According to r²SCAN, Mn₂CoAl in F4̄3m, no. 216 (strained +3% in shear between [110] and [001]) has a ΔE vs. the undeformed cell of 4.331 meV per atom and a τ of 3.592 GPa.

At the SevenNet-l3i5 (machine-learned potential) level, CsClF6 in R-3 (+0.8% biaxial strain in the (0001) plane) shows a ΔE vs. the undeformed cell of 0.127 meV per atom and a mean in-plane stress σ∥ (positive = tensile) of 0.136 GPa.

At the PET-OMAD-S (machine-learned potential) level, NaLiTeO₄ in I4̄, no. 82 (+2.4% strain along [110], no Poisson relaxation) shows a ΔE vs. the undeformed cell of 1.455 meV per atom and a uniaxial stress σ (positive in tension) of 1.100 GPa.

At the rigid-ion Morse (force field) level, ordered Sn₀.₅Ge₀.₅O₂ in I4̄m2, no. 119 ((001) biaxial strain, ε∥ = -2.4%, ε⊥ = 0) shows a ΔE vs. the undeformed cell of 23.51 meV per atom and a mean in-plane stress σ∥ (positive = tensile) of -14.39 GPa.

According to PBEsol, Ga₅Al₃Sb₄As₄ in Amm2, no. 38 (under uniaxial strain of +1.5% in the [100] direction) has a ΔE vs. the undeformed cell of 1.625 meV per atom and a uniaxial stress σ (positive in tension) of 1.340 GPa.

According to PBEsol, Mg₄Zn₂S₄TeSe in Cm, no. 8 (strained +3% in shear between [001] and [010]) has a ΔE vs. the undeformed cell of 1.041 meV per atom and a τ of 0.475 GPa.

According to MACE-MPA-0 (machine-learned potential), HfNbRuZn in I4/mmm (+3.38% shear strain between [001] and [110]) (remark: doubtful: it relaxed to a cell whose proportions differ from the given one's by over 8%) has a ΔE vs. the undeformed cell of 2.569 meV per atom and a τ of 1.525 GPa.

At the r²SCAN level, Rb₂AuCuSe₂ in C2/m, no. 12 (under uniaxial strain of -1% in the [001] direction) shows a ΔE vs. the undeformed cell of 0.449 meV per atom and a uniaxial stress σ (positive in tension) of -0.426 GPa.

According to MACE-MPA-0 (machine-learned potential), B1 ScSe (biaxially strained by +1% in the (001) plane) has a ΔE vs. the undeformed cell of 2.405 meV per atom and a mean in-plane stress σ∥ (positive = tensile) of 1.827 GPa.

According to PET-OMat-S (machine-learned potential), purple plague (AuAl₂) in Fm3̄m, no. 225 (biaxially strained by -1% in the (111) plane) has a ΔE vs. the undeformed cell of 0.432 meV per atom and a mean in-plane stress σ∥ (positive = tensile) of -0.589 GPa.

According to SevenNet-0 (machine-learned potential), Cd₃ZnSeTe₃ in R3m, no. 160 (biaxially strained by -0.75% in the (101̄0) plane) has a ΔE vs. the undeformed cell of 0.514 meV per atom and a mean in-plane stress σ∥ (positive = tensile) of -0.345 GPa.

At the PBEsol level, Ruddlesden–Popper Sr₃Ti₂O₇ (strained +0.75% in shear between [100] and [001]) shows a ΔE vs. the undeformed cell of 0.178 meV per atom and a τ of 0.598 GPa.

According to GAM, antiperovskite Ca3SnO in Pm-3m (-1.5% uniaxial strain along [111]) has a ΔE vs. the undeformed cell of 2.087 meV per atom and a uniaxial stress σ (positive in tension) of -1.728 GPa.

According to HISS, VPd₃ in Pm3̄m, no. 221 (+2.25% strain along [111], no Poisson relaxation) (remark: not the ground state; doubtful) has a ΔE vs. the undeformed cell of 5.637 meV per atom and a uniaxial stress σ (positive in tension) of 5.005 GPa.

According to CHGNet 0.3.0+D3(BJ) (machine-learned potential), W3MoS5Se3 in P3m1 (+0.8% uniaxial strain along [11-20]) has a ΔE vs. the undeformed cell of 0.356 meV per atom and a uniaxial stress σ (positive in tension) of 0.751 GPa.

According to r²SCAN, BiGaO3 in Pcca (+2.4% uniaxial strain along [001]) has a ΔE vs. the undeformed cell of 1.747 meV per atom and a uniaxial stress σ (positive in tension) of 1.677 GPa.

At the PET-OMat-S (machine-learned potential) level, ordered Ba₀.₈Ca₀.₂Te in I4/mmm, no. 139 ((110) biaxial strain, ε∥ = +2.4%, ε⊥ = 0) shows a ΔE vs. the undeformed cell of 10.70 meV per atom and a mean in-plane stress σ∥ (positive = tensile) of 1.568 GPa.

At the EAM (force field) level, B11 TiAg in P4/nmm, no. 129 (strained +3.6% in shear between [100] and [001]) shows a ΔE vs. the undeformed cell of 3.460 meV per atom and a τ of 1.723 GPa.

According to PBEsol+D3, β-Ga₂Se₃ in Cc, no. 9 (biaxially strained by +3% in the (010) plane) has a ΔE vs. the undeformed cell of 11.78 meV per atom and a mean in-plane stress σ∥ (positive = tensile) of 2.482 GPa.

According to PET-OMat-S+D3(BJ) (machine-learned potential), InN in F4̄3m, no. 216 ((001) biaxial strain, ε∥ = +1.6%, ε⊥ = 0) has a ΔE vs. the undeformed cell of 6.613 meV per atom and a mean in-plane stress σ∥ (positive = tensile) of 4.069 GPa.

At the Stillinger-Weber (force field) level, wurtzite ZnS in P6₃mc, no. 186 (strained +3% in shear between [0001] and [112̄0]) shows a ΔE vs. the undeformed cell of 1.166 meV per atom and a τ of 0.638 GPa.

At the PBEsol level, ordered Sc₀.₅Al₀.₅N in P4̄m2, no. 115 (biaxially strained by -2% in the (001) plane) shows a ΔE vs. the undeformed cell of 6.119 meV per atom and a mean in-plane stress σ∥ (positive = tensile) of -4.046 GPa.

At the r²SCAN level, Be5Pt in F-43m (+1.12% shear strain between [001] and [110]) shows a ΔE vs. the undeformed cell of 0.586 meV per atom and a τ of 1.898 GPa.

According to PET-MAD-S 1.6 (machine-learned potential), beta′-MoO₃ (strained +6.75% in shear between [010] and [001]) has a ΔE vs. the undeformed cell of 7.262 meV per atom and a τ of 1.681 GPa.